formula, symmetry, case, method, result
Hf2Ti3CN4, I4mm, "P-for-N substitution (P_{N}) (site 2 of 4), 1 in 20", r2SCAN, unit-cell edge length a 3.134 Å; length of lattice vector c 22.16 Å; ⟨d⟩ from the doped site to its 6 NNs 2.384 Å; lattice volume change on a per-atom basis 2.646 %
barium hafnium tin oxide (Ba3HfSn2O9), P-3m1, "Bi-for-Sn substitution (Bi_{Sn}), 16.7% Bi", r2SCAN, total spin magnetic moment of the cell 0.926 μ_B; largest local spin magnetic moment μ_spin 0.159 μ_B
vanadium sulfide (V5S4), I4/m, "(101) face, 11.8 Å film", r2SCAN, density of states within about 0.2 eV of the Fermi energy 0.629 states/eV per atom
Nb2Mn3Pt intermetallic, R-3m, -, r2SCAN, unit-cell edge length a 4.732 Å; length of lattice vector c 12.82 Å
tin mercury selenide (SnHg3Se4), Pmn2_1, "(010) face, 15.0 Å film", rev-vdW-DF2, electron affinity (EA) 3.84 eV
FeCoPBr, Pmm2, "freestanding sheet, 2 layers", rev-vdW-DF2, density of states within about 0.2 eV of the Fermi energy 0.695 states/eV per atom
cadmium mercury zinc sulfide (CdHg2Zn2S5), R3m, "(11-20) face, 6.0 Å film", HSEsol+SOC, electron affinity (EA) 4.05 eV
SiBi3O7, P6_3, "neutral vacancy on the O sublattice (V_{O}) (1-fold site), 44-atom cell", PBEsol, density of states within about 0.4 eV of the Fermi energy 0.354 states/eV per atom